Relaxed structures from a DFT study of an extra S atom in amorphous Ti35Si22N43

They can include metastable forms, forms that only their symmetry keeps from distorting, and reference structures, such as a clean host or a free molecule. Many lattices were held, and may come from another functional. Learned potentials proposed many of the starting structures, and made any amorphous part.

A cell of the glass after its guest was taken out (50 N, 26 Si and 40 Ti atoms), relaxed in r2SCAN:
116
Lattice="11.0478 -0.1079 -0.0498 -0.1122 11.6351 0.0535 -0.0484 0.055 11.3222" pbc="T T T"
Si 8.081 5.777 -0.001
N 3.31 6.098 0.016
N 3.941 10.157 0.217
N 8.732 0.755 0.251
Ti 5.944 3.245 0.502
N 8.149 7.458 0.463
Si 6.668 8.438 0.517
N 4.089 3.628 0.623
Si 10.836 4.788 0.74
N 5.194 1.233 1.001
Ti 3.3 1.912 1.016
N 9.1 4.843 1.091
Si 0.424 7.151 1.228
Si 3.629 5.104 1.389
Ti 9.889 8.937 1.482
Ti 9.591 0.627 1.923
Si 1.286 3.439 1.894
N 2.114 11.018 1.983
N 3.41 8.176 2.063
N 6.162 8.459 2.128
Ti 3.896 10.18 2.231
N 4.938 5.787 2.318
N 6.604 3.397 2.384
Ti 9.17 6.532 2.397
N 10.467 10.575 2.392
N 2.375 4.754 2.555
Si 4.86 7.472 2.647
Ti 5.431 1.719 2.879
N 9.804 2.275 2.92
Ti 1.629 8.654 2.861
N 8.224 0.006 3.012
Ti 8.612 3.888 3.044
Si 0.841 11.443 3.103
N 3.554 1.987 3.154
Si 6.11 4.872 3.224
N 9.03 8.33 3.232
N 5.105 11.29 3.341
Ti 0.783 5.758 3.561
Si 0.414 2.049 3.681
Si 6.706 11.391 3.942
N 9.725 5.575 4.028
Ti 7.091 8.129 3.952
Ti 9.129 10.139 4.047
Ti 2.699 3.507 4.213
N 3.066 9.839 4.237
N 5.114 7.789 4.326
Ti 3.473 0.463 4.494
N 1.173 7.459 4.503
N 6.734 1.324 4.602
Ti 8.835 1.568 4.571
N 7.068 9.949 4.803
N 8.572 3.434 5.12
Ti 7.694 5.326 5.092
Ti 9.734 7.48 5.103
Ti 3.24 7.76 5.13
Ti 4.953 9.756 5.051
Si 1.54 10.309 5.081
N 1.149 4.399 5.247
Si 4.893 4.542 5.369
N 3.807 5.911 5.66
Ti 10.317 4.615 5.75
N 7.724 7.269 5.779
N 9.638 9.523 5.885
Si 5.727 1.34 6.001
N 4.664 11.523 6.062
Ti 0.928 2.551 6.25
Ti 5.64 7.03 6.265
Si 1.162 8.083 6.275
Si 9.646 11.38 6.345
Si 3.7 2.627 6.527
N 4.285 8.778 6.579
Ti 7.765 9.098 6.631
Ti 2.278 5.439 6.806
Si 1.002 11.598 7.036
Ti 8.47 2.938 7.112
N 10.54 3.221 7.217
Si 6.442 4.611 7.249
N 6.954 1.37 7.255
Si 10.917 6.465 7.471
Ti 8.385 6.454 7.701
Ti 10.393 9.044 7.691
Ti 4.554 10.528 7.725
N 6.482 10.164 7.846
Si 7.587 11.507 7.788
Ti 3.392 7.832 8.062
N 5.348 7.149 8.279
Ti 5.623 2.355 8.511
N 8.472 8.369 8.459
N 2.93 5.854 8.597
Si 2.09 10.114 8.594
N 5.424 4.337 8.68
Ti 2.865 0.931 8.888
Ti 10.256 4.324 8.936
N 4.725 0.469 9.052
Ti 6.361 8.556 9.088
N 8.246 0.159 9.297
N 8.97 2.942 9.311
Ti 7.382 4.205 9.488
N 8.786 5.771 9.709
Ti 4.788 5.941 9.791
Si 10.843 10.219 10.022
Si 8.232 1.661 10.133
Ti 1.752 6.034 10.106
Ti 9.571 7.753 10.065
N 6.641 2.356 10.256
Si 1.213 8.499 10.294
N 0.346 4.698 10.492
N 2.54 1.096 10.756
N 5.466 7.766 10.77
Si 8.186 10.902 10.814
Ti 5.098 11.542 10.939
N 9.419 9.745 10.985
N 6.517 5.066 11.099
N 6.701 10.099 11.082
Ti 3.599 8.211 11.254
Ti 2.03 10.903 11.308

A cell of the glass after its guest was taken out (50 N, 26 Si and 40 Ti atoms), relaxed in r2SCAN:
116
Lattice="11.0478 -0.1079 -0.0498 -0.1122 11.6351 0.0535 -0.0484 0.055 11.3222" pbc="T T T"
Si 8.07 5.824 0.027
N 3.297 6.102 0.02
N 8.555 0.759 0.224
N 3.95 10.176 0.188
N 8.217 7.518 0.434
Ti 5.879 3.302 0.503
Si 6.702 8.435 0.527
N 4.043 3.599 0.644
Si 10.808 4.796 0.766
N 5.2 1.203 0.961
Si 0.451 7.195 0.977
Ti 3.281 1.815 1.099
N 9.078 4.924 1.135
Si 3.575 5.072 1.394
Ti 9.982 9.052 1.377
Ti 9.463 0.76 1.858
Si 1.055 3.349 1.994
N 3.554 8.188 1.98
N 10.56 10.896 1.998
N 2.434 11.588 1.983
N 6.283 8.382 2.159
Ti 3.932 10.218 2.174
N 6.58 3.407 2.397
N 4.875 5.756 2.373
Ti 9.309 6.657 2.368
N 2.311 4.654 2.508
Si 1.086 10.695 2.568
Si 4.936 7.449 2.663
Ti 5.578 1.645 2.811
N 9.573 2.365 2.789
Ti 1.783 8.34 2.77
Ti 8.604 3.957 3.041
N 3.806 2.057 3.212
N 9.193 8.496 3.23
N 8.314 11.501 3.221
Si 6.006 4.806 3.292
N 5.217 11.205 3.299
Ti 0.742 5.476 3.555
Ti 2.397 3.18 4.03
N 9.682 5.637 4.04
Ti 7.118 8.241 4.014
Ti 9.744 10.32 3.981
Si 6.815 11.317 4.001
N 1.537 7.124 4.239
N 2.969 9.764 4.181
Ti 3.394 0.405 4.277
N 5.12 7.823 4.343
Ti 8.982 1.618 4.521
N 6.809 1.299 4.554
Si 0.803 0.896 4.67
Ti 9.569 7.567 5.043
Ti 4.863 9.8 5.026
N 6.944 9.939 4.976
Si 1.405 10.223 5.026
N 8.587 3.462 5.105
Ti 7.738 5.34 5.136
N 1.069 4.215 5.233
Ti 3.208 7.74 5.202
Si 4.836 4.541 5.452
N 3.899 5.975 5.792
N 7.678 7.307 5.836
Si 5.711 1.392 5.911
Ti 10.408 4.829 5.904
Si 0.9 7.161 5.963
N 9.635 9.562 5.958
N 4.582 11.598 5.952
Ti 5.629 7.094 6.294
Ti 0.934 2.668 6.526
Si 3.641 2.666 6.544
Si 9.513 11.352 6.454
N 4.192 8.854 6.59
Ti 7.796 9.121 6.734
Ti 2.424 5.261 6.867
Ti 8.442 3.02 7.097
N 6.889 1.412 7.207
Ti 0.159 9.218 7.168
N 10.458 3.359 7.275
Si 6.42 4.682 7.284
Ti 4.526 10.656 7.64
Ti 8.313 6.431 7.726
Si 7.461 11.539 7.769
N 6.398 10.179 7.863
Si 0.434 0.132 7.968
Si -0.085 6.779 8.043
Ti 3.3 7.853 8.062
N 5.248 7.217 8.296
Ti 5.585 2.4 8.479
Si 2.189 10.295 8.505
N 2.929 5.867 8.64
N 8.153 8.261 8.607
N 5.384 4.383 8.705
Ti 2.896 1.071 8.884
N 4.755 0.531 9.023
Ti 10.194 4.4 9.022
Ti 6.261 8.612 9.138
N 8.145 0.21 9.257
N 8.901 2.976 9.33
Ti 7.331 4.25 9.514
N 8.747 5.762 9.746
Ti 4.739 5.961 9.792
Ti 9.522 7.819 9.947
Si 10.9 10.317 9.902
Si 1.319 8.603 9.991
Si 8.121 1.7 10.114
Ti 1.673 6.013 10.12
N 6.549 2.416 10.238
N 0.351 4.62 10.547
N 2.554 1.177 10.734
Si 8.16 10.92 10.742
N 5.448 7.778 10.817
N 9.467 9.823 10.8
Ti 5.11 11.556 10.882
N 6.499 5.113 11.144
N 6.71 10.075 11.06
Ti 3.57 8.208 11.271
Ti 2.075 10.983 11.255

A cell of the glass after its guest was taken out (50 N, 26 Si and 40 Ti atoms), relaxed in r2SCAN:
116
Lattice="11.0478 -0.1079 -0.0498 -0.1122 11.6351 0.0535 -0.0484 0.055 11.3222" pbc="T T T"
Si 8.094 5.79 0.009
N 3.321 6.136 0.04
N 8.77 0.735 0.218
N 3.957 10.202 0.231
Ti 5.962 3.255 0.509
N 8.176 7.469 0.479
Si 6.688 8.439 0.538
N 4.104 3.639 0.596
Si 10.829 4.761 0.77
N 5.201 1.234 1.01
Ti 3.307 1.931 1.001
N 9.097 4.845 1.105
Si 0.414 7.159 1.161
Si 3.637 5.105 1.379
Ti 9.813 8.889 1.416
Ti 9.568 0.628 1.917
Si 1.28 3.388 1.873
N 3.458 8.22 2.032
N 2.059 10.93 1.993
N 6.19 8.446 2.153
Ti 3.889 10.211 2.237
N 4.92 5.793 2.345
N 10.398 10.551 2.325
N 6.589 3.4 2.403
Ti 9.176 6.512 2.42
N 2.38 4.702 2.519
Si 4.872 7.484 2.664
Ti 1.668 8.635 2.746
Ti 5.408 1.699 2.887
N 9.796 2.282 2.911
N 8.202 0.009 3.024
N 3.533 1.935 3.139
Ti 8.594 3.883 3.061
Si 0.772 11.376 3.085
Si 6.083 4.863 3.248
N 9.02 8.32 3.242
N 5.09 11.287 3.369
Ti 0.778 5.701 3.454
Si 0.391 2.005 3.68
Ti 7.065 8.159 4.003
Ti 9.108 10.152 4.016
Si 6.69 11.392 3.973
N 9.718 5.594 4.08
Ti 2.644 3.446 4.166
N 1.442 7.351 4.22
N 3.035 9.83 4.286
N 5.086 7.805 4.351
Ti 3.409 0.459 4.539
N 6.718 1.338 4.594
Ti 8.826 1.579 4.562
N 7.064 9.958 4.837
N 8.515 3.425 5.094
Ti 7.733 5.282 5.124
Ti 9.587 7.529 5.086
Ti 4.926 9.77 5.091
Si 1.481 10.252 5.07
N 1.164 4.361 5.225
Ti 3.217 7.769 5.184
Si 4.861 4.525 5.395
N 3.86 5.935 5.73
N 7.68 7.271 5.833
Ti 10.492 4.92 5.915
N 9.642 9.537 5.909
Si 5.722 1.372 5.996
Si 0.929 7.289 6.006
N 4.682 11.54 6.057
Ti 0.848 2.587 6.226
Ti 5.612 7.057 6.304
Si 9.622 11.384 6.355
Si 3.672 2.623 6.53
N 4.198 8.81 6.624
Ti 7.779 9.099 6.726
Si 1.296 0.079 6.92
Ti 2.39 5.331 6.854
Ti 8.507 3.01 7.085
N 6.958 1.406 7.239
N 10.55 3.367 7.215
Ti 0.082 9.316 7.228
Si 6.428 4.645 7.289
Ti 8.325 6.391 7.712
Ti 4.539 10.604 7.739
N 6.447 10.184 7.848
Si 7.563 11.529 7.762
Si -0.053 6.806 8.058
Ti 3.299 7.856 8.097
N 5.277 7.155 8.295
Ti 5.624 2.361 8.527
N 8.158 8.23 8.569
Si 2.165 10.227 8.631
N 5.405 4.319 8.707
N 2.956 5.835 8.663
Ti 2.889 1.03 8.921
Ti 10.256 4.373 8.984
N 4.743 0.498 9.101
Ti 6.253 8.581 9.118
N 8.242 0.164 9.267
N 8.979 2.944 9.289
Ti 7.396 4.203 9.5
N 8.788 5.744 9.731
Ti 4.774 5.937 9.799
Si 10.886 10.165 9.835
Ti 9.518 7.813 9.902
Si 8.25 1.66 10.114
Ti 1.715 6.005 10.131
Si 1.277 8.5 10.245
N 6.662 2.355 10.271
N 0.377 4.623 10.55
N 2.494 1.117 10.784
N 5.467 7.781 10.799
Si 8.231 10.889 10.766
N 9.469 9.722 10.855
Ti 5.147 11.547 10.96
N 6.528 5.074 11.117
N 6.743 10.101 11.103
Ti 3.598 8.217 11.275
Ti 2.012 10.905 11.296

A cell of the glass after its guest was taken out (50 N, 26 Si and 40 Ti atoms), relaxed in r2SCAN:
116
Lattice="11.0478 -0.1079 -0.0498 -0.1122 11.6351 0.0535 -0.0484 0.055 11.3222" pbc="T T T"
Si 8.087 5.799 0.007
N 3.293 6.141 0.026
N 8.765 0.749 0.214
N 3.99 10.183 0.236
Ti 5.965 3.273 0.499
N 8.183 7.49 0.457
Si 6.683 8.447 0.524
N 4.107 3.646 0.578
Si 10.829 4.789 0.782
N 5.232 1.247 1
Ti 3.33 1.934 1.011
N 9.093 4.861 1.103
Si 0.425 7.2 1.153
Si 3.629 5.105 1.363
Ti 9.797 8.897 1.418
Ti 9.567 0.64 1.914
Si 1.278 3.382 1.864
N 3.465 8.207 2.018
N 2.087 10.938 1.977
N 6.196 8.442 2.142
Ti 3.914 10.184 2.242
N 4.92 5.786 2.329
N 10.386 10.562 2.292
N 6.604 3.405 2.394
Ti 9.195 6.523 2.412
N 2.383 4.686 2.513
Si 4.879 7.473 2.651
Ti 1.704 8.627 2.813
Ti 5.443 1.7 2.872
N 9.817 2.285 2.922
N 8.215 0.02 3.031
N 3.562 1.925 3.125
Ti 8.61 3.891 3.059
Si 0.773 11.344 3.056
Si 6.083 4.862 3.241
N 9.034 8.328 3.242
Ti 0.774 5.669 3.436
N 5.12 11.274 3.358
Si 0.403 1.969 3.671
Ti 7.08 8.159 3.986
Ti 9.13 10.156 4.018
Si 6.71 11.398 3.985
N 9.716 5.579 4.063
Ti 2.635 3.404 4.164
N 1.515 7.275 4.217
N 3.049 9.793 4.242
N 5.099 7.795 4.335
Ti 3.484 0.426 4.498
N 6.728 1.347 4.601
Ti 8.85 1.578 4.576
N 7.083 9.96 4.845
N 8.542 3.435 5.109
Ti 7.739 5.294 5.105
Ti 9.601 7.513 5.088
Ti 4.95 9.756 5.075
Si 1.519 10.335 5.088
N 1.159 4.306 5.227
Ti 3.238 7.761 5.181
Si 4.86 4.505 5.386
N 3.891 5.932 5.752
N 7.69 7.268 5.822
Ti 10.491 4.87 5.888
N 9.655 9.519 5.919
Si 5.72 1.398 5.998
Si 0.955 7.211 5.979
N 4.681 11.552 6.034
Ti 0.804 2.519 6.271
Ti 5.628 7.052 6.292
Si 9.569 11.37 6.358
Si 3.573 2.55 6.561
N 4.232 8.809 6.61
Ti 7.795 9.093 6.717
Ti 2.44 5.226 6.831
Ti 8.511 3.011 7.083
N 6.951 1.412 7.24
N 10.555 3.371 7.239
Ti 0.156 9.262 7.159
Si 6.411 4.627 7.266
Ti 8.313 6.396 7.702
Ti 4.566 10.622 7.714
N 6.467 10.179 7.836
Si 7.55 11.539 7.765
Si 0.448 0.104 8.01
Si -0.096 6.808 8.019
Ti 3.286 7.84 8.065
N 5.279 7.15 8.288
Ti 5.612 2.366 8.521
Si 2.194 10.281 8.486
N 2.922 5.848 8.636
N 8.168 8.24 8.569
N 5.391 4.332 8.698
Ti 2.9 1.031 8.922
Ti 10.249 4.395 8.987
N 4.768 0.504 9.079
Ti 6.245 8.582 9.109
N 8.221 0.181 9.268
N 8.973 2.962 9.294
Ti 7.386 4.22 9.485
N 8.771 5.753 9.727
Ti 4.747 5.935 9.774
Ti 9.502 7.797 9.891
Si 1.366 8.602 9.987
Si -0.129 10.387 9.987
Si 8.242 1.678 10.114
Ti 1.68 6.057 10.112
N 6.656 2.378 10.258
N 0.368 4.663 10.557
N 2.555 1.109 10.793
N 5.454 7.788 10.793
N 9.49 9.755 10.819
Si 8.223 10.904 10.762
Ti 5.144 11.56 10.947
N 6.522 5.089 11.112
N 6.749 10.104 11.094
Ti 3.586 8.214 11.263
Ti 2.088 10.893 11.303
